Calculated properties

- CuTaF6 (P42/mcm): HSE06 elastic modulus C<sub>33</sub> 52.20 GPa, elastic modulus C<sub>44</sub> 2.64 GPa, Poisson's ratio (Voigt–Reuss–Hill average) 0.421, polycrystalline P-wave velocity 2.779 km/s, transverse acoustic velocity v<sub>T</sub> in polycrystalline form 1.026 km/s, θ<sub>D</sub> from elastic constants 145.3 K
- KLaTi2O6 (P4/mmm): PBEsol elastic modulus C<sub>33</sub> 352.6 GPa, elastic modulus C<sub>44</sub> 99.26 GPa, Poisson's ratio (Voigt–Reuss–Hill average) 0.263, polycrystalline P-wave velocity 7.994 km/s, transverse acoustic velocity v<sub>T</sub> in polycrystalline form 4.535 km/s, θ<sub>D</sub> from elastic constants 659.6 K
- W<sub>4</sub>V<sub>2</sub>C<sub>3</sub>N<sub>3</sub> (P3m1, No. 156): PBEsol elastic modulus C<sub>33</sub> 853.1 GPa, elastic modulus C<sub>44</sub> 231.1 GPa, Poisson's ratio (Voigt–Reuss–Hill average) 0.227, polycrystalline P-wave velocity 7.371 km/s, transverse acoustic velocity v<sub>T</sub> in polycrystalline form 4.378 km/s, θ<sub>D</sub> from elastic constants 676.4 K
- Nb2W4C3N3 (P3m1): HSE06 elastic modulus C<sub>33</sub> 889.5 GPa, elastic modulus C<sub>44</sub> 235.8 GPa, Poisson's ratio (Voigt–Reuss–Hill average) 0.230, polycrystalline P-wave velocity 7.396 km/s, transverse acoustic velocity v<sub>T</sub> in polycrystalline form 4.382 km/s, θ<sub>D</sub> from elastic constants 661.0 K
- SbSeBr (P6<sub>3</sub>mc, No. 186), on the lattice of SbSeCl: HSE06+D3 elastic modulus C<sub>33</sub> 36.29 GPa, elastic modulus C<sub>44</sub> 10.83 GPa, Poisson's ratio (Voigt–Reuss–Hill average) 0.283
- SrAt2 (P-3m1), on the lattice of CaAt2: rev-vdW-DF2 elastic modulus C<sub>33</sub> 34.47 GPa, elastic modulus C<sub>44</sub> 10.38 GPa, Poisson's ratio (Voigt–Reuss–Hill average) 0.318
- Zr<sub>3</sub>Te (I-4, No. 82): r2SCAN elastic modulus C<sub>33</sub> 191.9 GPa, elastic modulus C<sub>44</sub> 35.35 GPa, Poisson's ratio (Voigt–Reuss–Hill average) 0.331, polycrystalline P-wave velocity 4.809 km/s, transverse acoustic velocity v<sub>T</sub> in polycrystalline form 2.416 km/s, θ<sub>D</sub> from elastic constants 283.7 K
- CuPt<sub>12</sub>Ti<sub>3</sub> (P4/mmm, No. 123), on the lattice of Mn3Pt12Cu: PBEsol elastic modulus C<sub>33</sub> 394.2 GPa, elastic modulus C<sub>44</sub> 145.4 GPa, Poisson's ratio (Voigt–Reuss–Hill average) 0.317, polycrystalline P-wave velocity 4.906 km/s, transverse acoustic velocity v<sub>T</sub> in polycrystalline form 2.539 km/s, θ<sub>D</sub> from elastic constants 347.6 K
- Pt5Ag (P-62m): PBEsol elastic modulus C<sub>33</sub> 364.4 GPa, elastic modulus C<sub>44</sub> 40.89 GPa, Poisson's ratio (Voigt–Reuss–Hill average) 0.387, polycrystalline P-wave velocity 4.075 km/s, transverse acoustic velocity v<sub>T</sub> in polycrystalline form 1.753 km/s, θ<sub>D</sub> from elastic constants 237.4 K
- Mn<sub>2</sub>Cr<sub>4</sub>CAs (P-3m1, No. 164): r2SCAN elastic modulus C<sub>33</sub> 402.6 GPa, elastic modulus C<sub>44</sub> 55.62 GPa, Poisson's ratio (Voigt–Reuss–Hill average) 0.322, polycrystalline P-wave velocity 6.432 km/s, transverse acoustic velocity v<sub>T</sub> in polycrystalline form 3.298 km/s, θ<sub>D</sub> from elastic constants 490.4 K
- Pt2Ag3 (I4/mmm): HSE06 elastic modulus C<sub>33</sub> 179.0 GPa, elastic modulus C<sub>44</sub> 56.80 GPa, Poisson's ratio (Voigt–Reuss–Hill average) 0.362, polycrystalline P-wave velocity 3.751 km/s, transverse acoustic velocity v<sub>T</sub> in polycrystalline form 1.746 km/s, θ<sub>D</sub> from elastic constants 230.2 K
- SnCa<sub>3</sub>Se<sub>4</sub> (P4/mmm, No. 123): r2SCAN elastic modulus C<sub>33</sub> 118.0 GPa, elastic modulus C<sub>44</sub> 23.13 GPa, Poisson's ratio (Voigt–Reuss–Hill average) 0.239, polycrystalline P-wave velocity 4.720 km/s, transverse acoustic velocity v<sub>T</sub> in polycrystalline form 2.763 km/s, θ<sub>D</sub> from elastic constants 305.4 K
- AlPbPt<sub>6</sub> (P4/mmm, No. 123): r2SCAN elastic modulus C<sub>33</sub> 283.0 GPa, elastic modulus C<sub>44</sub> 68.40 GPa, Poisson's ratio (Voigt–Reuss–Hill average) 0.361, polycrystalline P-wave velocity 4.034 km/s, transverse acoustic velocity v<sub>T</sub> in polycrystalline form 1.879 km/s, θ<sub>D</sub> from elastic constants 249.9 K
- Ru<sub>3</sub>Ge (P6<sub>3</sub>/mmc, No. 194): PBEsol elastic modulus C<sub>33</sub> 467.7 GPa, elastic modulus C<sub>44</sub> 9.90 GPa, Poisson's ratio (Voigt–Reuss–Hill average) 0.461, polycrystalline P-wave velocity 5.191 km/s, transverse acoustic velocity v<sub>T</sub> in polycrystalline form 1.400 km/s, θ<sub>D</sub> from elastic constants 199.4 K
- NbKSe<sub>2</sub> (P6<sub>3</sub>/mmc, No. 194): PBEsol elastic modulus C<sub>33</sub> 132.1 GPa, elastic modulus C<sub>44</sub> 39.24 GPa, Poisson's ratio (Voigt–Reuss–Hill average) 0.236, polycrystalline P-wave velocity 4.679 km/s, transverse acoustic velocity v<sub>T</sub> in polycrystalline form 2.749 km/s, θ<sub>D</sub> from elastic constants 322.8 K
- CoNiCaC<sub>2</sub> (I-4m2, No. 119): PBEsol elastic modulus C<sub>33</sub> 194.1 GPa, elastic modulus C<sub>44</sub> 26.47 GPa, Poisson's ratio (Voigt–Reuss–Hill average) 0.329, polycrystalline P-wave velocity 6.243 km/s, transverse acoustic velocity v<sub>T</sub> in polycrystalline form 3.150 km/s, θ<sub>D</sub> from elastic constants 469.0 K